Compound  Case  Functional  Remark  Result
methylated amorphous SiO<sub>2</sub> with 2.8 Si-CH<sub>3</sub>/nm² and 1.4 OH/nm² (model of SiOCH)  reaction O-H* + SiMe2(nBu)(NMe2) → O-SiMe2(nBu)* + HNMe2 (SiMe2(nBu)(NMe2) = butyl(dimethylamino)dimethylsilane), 1.45 nm² supercell, gas pressure 10 Pa  transition-state theory on ωB97M-V//r2SCAN+rVV10  r2SCAN+rVV10 missed its lab check on sticking probabilities; one patch of a glass that a learned potential made; the slab may have a lower form  Arrhenius activation energy of the reaction from the adsorbed state at 250 °C 0.57 eV; decadic logarithm of the rate coefficient in s⁻¹ for reaction out of the adsorbed state at 250 °C 5.9; log10(k<sub>rev</sub>/s⁻¹) at 250 °C -0.7; log10 of the reactive sticking coefficient at 250 °C -4.0
Langmuir–Hinshelwood step AlI(a) + H(a) → Al(a) + HI(a) on the (321) face of Mo  -  r2SCAN+rVV10//rev-vdW-DF2  the same calculation in rev-vdW-DF2 missed its lab check; no saddle, and the path may rise further; the top lies below the separated reactants or products  energy of the highest point on the proposed path relative to the reactants adsorbed separately 1.96 eV